Computed values

[r2SCAN+U] monoclinic Al1 Fe1 Li2 O4 [Pc]: computed band gap = 3.62 eV